Calculated properties

Compound, Space group, Case, Method, Remark, Result
N on Si's site near the interface of pseudomorphic Si0.75Ge0.25 on Si(001), -, 0.3 Å into the Si from interface 1, r²SCAN, one site in one model; the same calculation in HSE06 missed its lab check, transition level above valence band of Si0.75Ge0.25 (0/-1) 0.40 eV
reaction Rh(Cp)* + H* → Rh* + CpH* on Rh(100), -, -, optB88-vdW//rev-vdW-DF2, this method puts whole depositions too far uphill, reaction energy (each species adsorbed separately) 0.30 eV
amorphous InGaO_x (In/Ga = 1/1), -, "O atom (bonded to 3 Ga; 3.30 Å from the defect) at an O vacancy (charge +2; the missing O was bonded to 3 Ga; nearest metals Ga at 2.0 Å, Ga at 2.2 Å, Ga at 2.3 Å, Ga at 3.2 Å and In at 3.5 Å)", HSE06 on r2SCAN geometries, such values missed their lab check; a learned potential made the glass, quadrupole coupling C_Q of ¹⁷O 6.80 MHz
monoclinic hafnium oxide, -, "barium–barium complex (Ba_Hf–Ba_Hf), charge -1, spin 1/2, about C1 symmetry, nucleus: Hf with 7 O at 2.07 to 2.32 Å, 3.79 Å from the atom with the most spin", r2SCAN on HSE06 geometries, this charge is never the stable one, net spin on the atom (in its Voronoi cell) 0.011 electrons
a-SiOCN containing 11 at.% H (Si40O40N18C10H14 cell), -, "reaction Si-C + HCl → Si-Cl + H-C of one molecule with one Si-C bond, at a representative 1.88 Å bond, Si site with 2 O, 1 N and 1 C, departing C bonded to 4 Si at 105°, 111° and 122° to the bond", transition-state theory on r2SCAN+rVV10, "not checked against measurements; the glass is a bond-switching model; the highest of 2 saddles; rough, as the saddle's unstable mode wasn't resolved; a higher saddle may lie on the way; no tunnelling or back reaction", "log10 of the prefactor in s⁻¹ (including the zero-point term, 25 °C) 11.0; log10 of the rate constant in s⁻¹ (once the molecule is beside the bond, 400 °C) -5.1; log10 of the rate per bond in s⁻¹ (in equilibrium with the gas at 1 bar, 400 °C) -8.8; log10 of the prefactor in s⁻¹ (including the zero-point term, 400 °C) 11.4; log10 of the rate constant in s⁻¹ (once the molecule is beside the bond, 900 °C) 2.0; log10 of the rate per bond in s⁻¹ (in equilibrium with the gas at 1 bar, 900 °C) -2.9"
interstitial O near the a-HfO2/a-InGa3Zn2O8 interface, -, "0.7 Å inside a-HfO2 from interface 1, coordinated by 1 O (q = +2) or by 2 Hf and 2 Zn (q = -2)", TASK, one site in one model; includes a wider rearrangement of the stack; not converged with the cell's size; its depth differs with its charge; the same calculation in HSE06 missed its lab check, effective correlation energy U (charge +1) 0.10 eV; effective correlation energy U (charge 0) 0.49 eV
amorphous oxide with a metal composition of In:Ga:Zn = 1:3:6, -, "Zn atom (bonded to 4 O; 3.54 Å from the defect) at an O vacancy holding one H (charge -1; as H on metal; the missing O was bonded to 1 In, 1 Ga and 2 Zn; nearest metals Zn at 1.9 Å, Zn at 2.0 Å, Ga at 2.0 Å, In at 2.2 Å and Zn at 2.8 Å)", LAK on r2SCAN geometries, "such values missed their lab check; a learned potential made the glass; it may ionize in a larger cell; metals trap two of the electrons, and in HSE06 such forms are almost never as stable as charge +1", quadrupole coupling C_Q of ⁶⁷Zn 12.4 MHz
bare monoclinic ZrO2(001), -, "surface O atom (bonded to 2 Zr, and to Si of the adsorbate; 0.1 Å above the adsorbate-free surface's top heavy atom) beside reacted SiMe3Cl (split into C3H9Si (on O) and Cl (on Zr)), coverage 0.93 per nm²", PBEsol ΔSCF on r2SCAN+rVV10 geometries, "its lab check passed, but had no case like this; the surface is metastable, as it has a lower form; other products may be lower", "core-level O 1s binding energy (from the vacuum level of the adsorbate-free surface, calibrated to one measured line) 536.50 eV; core-level O 1s binding-energy shift (relative to the substrate's own line) 0.68 eV"
rhombohedral perovskite lanthanum aluminate, -, "substitutional antimony on the aluminum site (Sb_Al), lowest formation energy configuration for each q", HSE, "rough, as the host's stress is far from linear; not checked against measurements", "change in formation energy at a hydrostatic volume change of -1.5% (charge +2, Fermi level at the valence band top) 225 meV; change in formation energy at a hydrostatic volume change of +1.5% (charge +2, Fermi level at the valence band top) -216 meV; change in formation energy at -2% biaxial strain in the (001) plane (charge +2, Fermi level at the valence band top) 517 meV; change in formation energy at +2% biaxial strain in the (001) plane (charge +2, Fermi level at the valence band top) -274 meV; change in formation energy at -1% strain under uniaxial stress along [100] (charge +2, Fermi level at the valence band top) 208 meV; change in formation energy at +1% strain under uniaxial stress along [100] (charge +2, Fermi level at the valence band top) 12 meV"
"thermal ALD of Ru on Ru(10-15) from Ru(Me-amd)2(CO)2, then O2", -, "doses: 10 Pa for 2 s then 100 Pa for 10 s, with 5 s purges, Me-amd: N,N'-dimethylacetamidinate", a mean-field microkinetic model on optB88-vdW//rev-vdW-DF2 (worse than guessing on published processes), "this model missed its lab check; every site acts as a step edge in the model; the precursor already loosens a ligand as it lands; the model has no sink for the precursor's carbon, so any that stays limits growth; no sign that the precursor is stable; saturation is unsure, as dense layers rebuild the surface; near this end, growth that counts as self-limited may still rise with the dose", highest temperature of the ALD window (scanned from 50 to 400 °C) 400 °C
V_O–H pair near the monoclinic HfO2(001)/amorphous SiO2 heterointerface, -, distance from interface 1 into the amorphous SiO2: 2.0 Å, TASK, one site in one model; a metastable level in HSE06; includes a wider rearrangement of the stack; the same calculation in HSE06 missed its lab check, transition level above valence band of monoclinic HfO2 (+1/0) 5.45 eV; transition level above valence band of monoclinic HfO2 (0/-1) 3.71 eV
amorphous InGaO_x (In/Ga = 2/1), -, "O atom (neighbours In at 2.08 Å (which has 5 O), In at 2.11 Å (5 O), In at 2.18 Å (6 O); 2.24 Å from the defect) at an O vacancy (charge +2; the missing O was bonded to 3 In; nearest metals In at 2.2 Å, In at 2.3 Å, In at 2.5 Å, In at 3.4 Å and In at 3.4 Å), spectrum broadened by 1 eV, photon energies calibrated using the experimental ZnO peak", LAK with a full core hole on r2SCAN geometries, not checked against measurements; a learned potential made the glass, peak cross-section of the O K-edge absorption (1st of 3 peaks) 1.21 Mb; peak cross-section of the O K-edge absorption (2nd of 3 peaks) 0.65 Mb; peak cross-section of the O K-edge absorption (3rd of 3 peaks) 0.57 Mb
H–Ge(111) (one Ge–H bond per surface Ge), -, "band of the antisymmetric Mo-O stretch of O bonded to Mo (one mode per cell) at the reacting site after the step Ge-H* + MoO2Cl2 → Ge-MoO2Cl* + HCl, cell area 1.2 nm²", r2SCAN+rVV10, the product may have lower forms, harmonic wavenumber 973 cm-1; harmonic wavenumber with D in place of H 973 cm-1
amorphous GaZnO_x (Ga/Zn = 1/5), -, "Zn atom (bonded to 4 O at 1.98 to 2.04 Å) (the lower in coupling of 2 such), defect-free, melt-quenched sample 6", r²SCAN, such values missed their lab check; a learned potential made the glass, quadrupole coupling C_Q of ⁶⁷Zn 21.9 MHz; field-gradient asymmetry η 0.75
a shorted capacitor of wurtzite Al0.67Sc0.33N (0001) on Pt(111) and under Nb-ended NbN(111), -, "8 cation planes thick, ordered alloy with zigzag chains of the rarer cation, fcc Pt and rock-salt NbN strained to fit the film, abrupt single-domain model, polarized away from the top interface, at the interface that the polarization points toward", r2SCAN+rVV10, not checked against measurements; the top electrode is strained by up to 5.0%, areal density of contacts from the film's Al to the electrode's Pt 7.2 per nm²; shortest length of contacts from the film's Al to the electrode's Pt 2.52 Å; mean length of contacts from the film's Al to the electrode's Pt 2.53 Å; areal density of contacts from the film's Sc to the electrode's Pt 14.5 per nm²; shortest length of contacts from the film's Sc to the electrode's Pt 2.71 Å; mean length of contacts from the film's Sc to the electrode's Pt 3.12 Å
SiO2-covered Si(001), -, "Si atom (bonded to 1 S at 2.05 Å and 3 Si at 2.30 to 2.41 Å; bonded to the added S; 0.7 Å into the Si from the interface) at a Si dangling bond (backed by three Si, a model of the Pb1 centre) with added S (charge -1; at the interface) in a stack", HSE06 ΔSCF, atoms' shifts narrowly missed their lab check; one small model of the interface; the frozen core made Si's shifts 12% too large in test molecules, core-level Si 2p binding-energy shift (relative to the mean line inside the Si without the defect) -0.48 eV
reaction Ir(C2H4)2(acac)* → Ir(C2H4)2* + acac* on Ir(211) precovered with 7.7 NH per nm², -, "1.82 nm² cell, acac: acetylacetonate", RPBE//rev-vdW-DF2, "the barrier may be far too high, as the path may not begin at the reactant's lowest pose; DFT didn't follow the whole path; it binds differently on the clean surface", "energy of the transition state less that on the clean surface, both relative to the gas 3.51 eV"
amorphous oxide with a metal composition of In:Ga:Zn = 2:3:1, -, "O atom (bonded to 1 In and 2 Ga at 1.83 to 2.18 Å) (the lower in coupling of 2 such), defect-free, melt-quenched sample 7", r²SCAN, such values missed their lab check; a learned potential made the glass, quadrupole coupling C_Q of ¹⁷O 3.05 MHz; field-gradient asymmetry η 0.12
"Ga-substituted Pbca ZrO2 (antipolar orthorhombic), Ga/(all cations) = 6.25%, compensating O vacancy site fraction = 1.56%", -, "epitaxial constraint: polar phase (111), biaxial strain +3%, orientation of lowest energy for this phase, 1 SQS, Zr30Ga2O63", r2SCAN+rVV10, -, mean Bader charge of Ga 1.99 e; mean Bader charge of Zr 2.69 e; mean Bader charge of O -1.34 e
interstitial hydrogen near the interface between amorphous Al2O3 and monolayer MoS2, -, "0.4 Å into the monolayer MoS2 from interface 2, bonded to 1 S at charge +1, bonded to 1 S at charge -1", HISS, one site in one model; shallow levels aren't counted, stable charge with the Fermi level at the VBM of monolayer MoS2 1 e; stable charge with the Fermi level at the CBM of monolayer MoS2 -1 e
reaction Sc(N(CH3)2)3* → Sc(CH3NCH2)(N(CH3)2)2* + H* on Al/Sc-terminated Al3Sc(111) precovered with 5.4 C2H5 per nm², -, surface cell area 2.03 nm², optB88-vdW//rev-vdW-DF2, "the same calculation in rev-vdW-DF2 missed its lab check on clean surfaces' barriers; the barrier may be too high, as the path starts above the reactants' lowest state; it binds differently on the clean surface", "energy of the transition state less that on the clean surface, both relative to the gas 2.16 eV"
cubic SrTiO3 (Pm-3m) with La on 12.5% of the Sr sites (2.1×10²¹ cm⁻³), -, "periodic array of neutral dopants, at the undoped r2SCAN lattice, no spin-orbit coupling", r²SCAN, not checked against measurements; forms that distort the whole host were lower, Fermi level above the conduction band edge (undoped host with as many electrons in rigid bands) 0.220 eV; density of states at the Fermi level (undoped host with as many electrons in rigid bands) 1.6e+22 per eV per cm³
Fe(C7H4F6P)2(s), -, "molecular crystal, space group C2/c, Z = 2 in the primitive cell", rev-vdW-DF2, "this method missed its lab check on differences between like compounds; melting and decomposition are ignored; this method overstates metal-organics' vapor pressures, on average over tenfold; this functional's sublimation energies depend on the pseudopotentials", log10 of the vapor pressure in Pa (25 °C) -2.0; log10 of the vapor pressure in Pa (50 °C) -0.5; log10 of the vapor pressure in Pa (100 °C) 1.9; log10 of the vapor pressure in Pa (150 °C) 3.7; sublimation temperature at a vapor pressure of 1 Torr 378 K
amorphous InZnO_x (In/Zn = 2/1), -, "O atom (neighbours In at 2.09 Å (which has 5 O), In at 2.12 Å (5 O), In at 2.13 Å (6 O)), quenched structure 1, no defects, broadening of 1 eV, energy axis shifted so the ZnO peak matches experiment", LAK with a full core hole on r2SCAN geometries, such values missed their lab check; a learned potential made the glass, onset of the O K-edge absorption (where the cross-section reaches 0.25 Mb) 531.11 eV; centroid of the O K-edge absorption (over 528 to 548 eV) 538.23 eV; peak energy of the O K-edge absorption (1st of 2 peaks) 532.8 eV; peak energy of the O K-edge absorption (2nd of 2 peaks) 538.7 eV
"zinc and tin co-doped zinc blende GaN, 25 at.% Zn and 25 at.% Sn on the cation sublattice", -, "zero stress, one Ga24Zn12Sn12N48 special quasirandom structure (SQS)", HSE06 on r2SCAN+rVV10 geometries, not checked against measurements, highest filled level relative to the wurtzite phase's (aligned at the anions) -0.11 eV; lowest empty level relative to the wurtzite phase's (aligned at the anions) -0.08 eV
β-Si3N4(10-10) with 4.5 NH2 and 4.5 NH per nm², -, "band of the bend of NH bonded to two Si (one mode per cell) at the reacting site after the step N-H* + SiMe3(NMe2) → N-SiMe3* + HNMe2, 1.3 nm² cell", GGA-PBEsol, "not checked against measurements; the product may have lower forms; rough, from few k-points", "infrared intensity (per cell, summed over both in-plane directions) 44 km/mol"
wet-etch reaction in which aqueous HF2⁻ breaks the Si-Si bond of silicon modeled as a Si(SiH3)F2-SiH3 cluster, -, "microsolvated by 2 extra waters, 1 mol/L etchant, associative route", ωB97M-V/C-PCM//B3LYP-D4, "this method missed its lab check; in ωB97M-V/SMD it lies below a neighboring minimum, so is no barrier from that side", "Gibbs energy of the first transition state relative to the separated reactants (Si-F forms, 25 °C) 14.7 kJ/mol; Gibbs energy of the third transition state relative to the separated reactants (Si-O forms and 3 H transfers, 25 °C) 46.6 kJ/mol"
amorphous oxide with a metal composition of In:Ga:Zn = 3:2:1, -, "O atom (bonded to 1 In and 2 Ga; 2.83 Å from the defect) at an O vacancy (charge 0; the missing O was bonded to 2 In and 2 Ga; nearest metals Ga at 1.7 Å, Ga at 1.8 Å, In at 2.0 Å, In at 2.4 Å and In at 3.5 Å)", r²SCAN, not checked against measurements; a learned potential made the glass; includes a lasting rearrangement of the glass; with the core hole its sign may differ, initial-state O 1s binding-energy shift (relative to its element's mean in the defect-free film) 0.50 eV; initial-state O 1s binding-energy shift (relative to the same atom without the defect) 0.24 eV
polar orthorhombic (Pca21) Hf0.5Zr0.5O2, -, "(011) film at +2% biaxial strain, one quasi-random Hf16Zr16O64 cell, uniform polarization reversal with oxygen crossing the cation planes, through Pbcm", r²SCAN, the same calculation in r2SCAN+rVV10 missed its lab check; real films switch at far lower fields, intrinsic coercive field from the path's steepest slope (forward) 15.4 MV/cm; intrinsic coercive field from the path's steepest slope (backward) 15.6 MV/cm
Ni2Al3, P-3m1, "F migration by the interstitial mechanism, in the slowest direction, along [001]", r2SCAN + harmonic transition-state theory, "not checked against measurements; the barrier within one plane is at rougher settings; one saddle of the network is mostly a move of host atoms, with an assumed prefactor; one hop wasn't confirmed by a DFT saddle, so a barrier may be higher; reaching this path from the most stable site may cost more", log10 of the diffusivity in m²/s (100 °C) -52.8; log10 of the diffusivity in m²/s (400 °C) -31.7; log10 of the diffusivity in m²/s (800 °C) -22.0; activation energy of diffusion (Arrhenius slope at 400 °C) 3.49 eV; log10 of the diffusion prefactor D0 in m²/s (400 °C) -5.6
fluorinated (-111) surface of monoclinic ZrO2 with 18.0 F atoms per nm², -, "reaction Zr* + F* + Hacac(g) → Zr(acac)* + HF(g) at a top Zr atom (originally bonded to 6 F; already out on the surface, 6.4 Å from its lattice site), reconstructed surface, 1.33 nm² cell", HSE06-D3(BJ)//r2SCAN+rVV10, "not checked against measurements; includes a rearrangement of the surface; the surface has many rebuilt forms, and lower ones may exist; the surface is metastable, as it has a lower form", reaction energy of the ligand's uptake -1.02 eV
aqueous reaction Si(OH)3-OH + HF2⁻ (Si–O bond scission), -, "1 M etchant, 4 more waters treated explicitly, associative channel, distinct from the lowest-lying path found", PBE0-D3(BJ)/SMD//B3LYP-D4, this method missed its lab check, Gibbs energy barrier at 25 °C (largest rise from the reactants or any minimum reached first) 58.5 kJ/mol